Task: estimate the optB88-vdW//rev-vdW-DF2 result for cleavage of hydrogen from surface-bound CH3CHCH2, with CH3CHCH and H both staying adsorbed, on Mo5Si3(110) terminated by silicon (remark: not checked against measurements).
Answer: reaction energy (each species adsorbed separately) 0.11 eV